Simulation summary

r²SCAN+D3(BJ)-ATM gives the P_Se defect in Cu3AsSe4 (P-43m) (substitution level 1/16) (remark: doubtful: it includes the strain energy of another functional's geometry) a substitution energy E_sub of 0.6 eV.
PET-OMat-S (machine-learned potential) predicts that the (010) surface of AuNi3Sn3 (Cm) (4.0 Å film) has a surface energy σ of 1.0 J/m².
rVV10 gives a two-dimensional crystal of ScIBr (P21/m) (4 ML) a workfunction of 3.5 eV.
DFT-HSE06 gives the neutral V_Co defect in a sheet of CoCl3 (cobalt(III) chloride) (32-atom simulation cell) (remark: doubtful: the cell isn't fully relaxed) an E_vac − E_VBM of 7.8 eV.
DFT-HSE06 gives SnIn2Ag8(110) (C2/m) (8.1 Å thick layer) a theoretical bandgap energy of 0.0 eV.
DFT-PBEsol predicts that RhMgSb(110) (F-43m) (10.9 Å thick layer) has a workfunction of 4.2 eV.
DFT-PBEsol predicts that Ta substituting for Ga in hexagonal YGaO3 (P63cm) (1 in 6) has a theoretical largest energy gap near the Fermi level of 1.696 eV and a theoretical electronic gap between occupied and empty levels of 1.018 eV.
DFT-PBEsol gives Hf2Cu2GeSiBiSb (I212121) a N(E) within ~0.4 eV of EF of 0.268 states/eV per atom and an energy of mixing ΔE_mix (reference states: Hf2Cu2GeSiSb2 and Hf2Cu2GeSiBi2, both in space group P-4m2) of 3.585 meV atom⁻¹.
DFT-r2SCAN predicts that the neutral V_Si defect (5-fold site) in ZnPd4Y2Si3 (P-4m2) (vs. pure elements, 30 atoms/cell) has an E_form of 1.7 eV.
DFT-PBEsol predicts that WZrSi(100) (Pnma) (10.4 Å thick layer) has a workfunction of 3.3 eV.
MACE-MPA-0 (machine-learned potential) predicts that Cr3Hf3As2P (P-6) (remark: doubtful: it relaxed to a cell whose proportions differ from the given one's by over 8%) has a G_VRH of 69.70 GPa, a Hill-averaged Young's modulus of 181.9 GPa, a maximum zone-centre vibrational frequency of the computational cell of 296.6 cm⁻¹, an energy of mixing ΔE_mix (reference states: HfCrP and HfCrAs, both in space group P-62m) of 31.03 meV atom⁻¹, a Poisson's ratio (Voigt–Reuss–Hill average) of 0.305 and a vL (polycrystal) of 4.853 km/s.
DFT-HSE06 gives In2Hf4BN(10-10) (P-3m1) (8.6 Å thick layer) a N(E) within ~0.2 eV of EF of 0.436 states/eV per atom.
vdW-DF3-opt1 predicts that Ga2ZnMgSr(100) (I-4m2) (8.7 Å thick layer) has a theoretical bandgap energy of 0.0 eV.
DFT-PBEsol gives CdSn2TeS2 (Cmcm) an atomic volume of 25 Å^3/atom.
DFT-r2SCAN predicts that a neutral Si-on-Al antisite in NaAlSi (P4/nmm) (24-atom cell) has a N(E) within ~0.4 eV of EF of 0.117 states/eV per atom.
DFT-PBEsol predicts that Al3Ti2(110) (P4/m) (13.3 Å thick layer) has a theoretical bandgap energy of 0.0 eV.
evGW0@r²SCAN gives GaIn5P4Sb2 (Cm) a theoretical bandgap energy of 0.5 eV.
PET-OMat-S (machine-learned potential) predicts that the neutral Sb_Pd defect (site 3 of 5) in Au3Pd12Sb (P4/mmm) (vs. pure elements, 32 atoms/cell) has an E_form of -1.0 eV.
vdW-DF3-opt1 gives Ga3InTe2Se2 (R3m) a theoretical electronic gap between occupied and empty levels of 0.099 eV.
DFT-HSE06 gives a slab model of the (100) surface of AgBaSb (film thickness ~7 Å, plane indexed on the ordered lattice, Cu replacing the outermost Ag atoms) a theoretical bandgap energy of 0.0 eV.
DFT (LDA) gives A15 molybdenum(001) (10.6 Å thick layer) a N(E) within ~0.2 eV of EF of 0.889 states/eV per atom.
PET-OMAD-S+D3(BJ) (machine-learned potential) gives ordered Hg0.75Zn0.25Te (R3m) an atomic volume of 32 Å^3/atom.
DFT-PBEsol gives Cd3S2Te(100) (Imm2) (6.4 Å thick layer) an E_vac − E_VBM of 5.6 eV.
HSE06+D3(BJ) gives the Sb_Te defect (site 1 of 3) in Mo2W2S5Te3 (Pm) (substitution level 1/6) a theoretical largest energy gap near the Fermi level of 0.563 eV and a theoretical electronic gap between occupied and empty levels of 0.000 eV.
DFT-PBEsol gives the Ge_O defect in geikielite (magnesium titanate) (substitution level 1/24) a theoretical largest energy gap near the Fermi level of 2.330 eV and a theoretical electronic gap between occupied and empty levels of 0.607 eV. Experiment gives undoped MgTiO3 (R-3) a band gap of 3.7 eV (298 K).
DFT-HSE06 predicts that B82-AlZr2 (P63/mmc) has a bulk modulus B of 109 GPa.
DFT-r2SCAN predicts that HgKCsTe (P4222) has an E_form of -0.9 eV per atom.
mBEEF gives the neutral V_Te defect (site 3 of 4) in ZnCd5S2Te4 (P3m1) (vs. pure elements, 48 atoms/cell) (remark: doubtful: it includes the strain energy of another functional's geometry) an E_form of 2.5 eV.
r²SCAN+SOC gives CaAu2GaGe (P4/nmm) a theoretical bandgap energy of 0.0 eV.
BEEF-vdW predicts that S substituting for Br (site 2 of 2) in ScTl2InBr6 (R3) (1 in 18) has a theoretical largest energy gap near the Fermi level of 1.320 eV and a theoretical electronic gap between occupied and empty levels of 0.273 eV.
DFT-HSE06 predicts that RaN2 (C2/c) (remark: doubtful: it includes the strain energy of another functional's geometry) has an E_form of -0.3 eV per atom.
PET-OMat-S (machine-learned potential) gives AlWMoNb3 (Cm) an E_form of 0.0 eV per atom.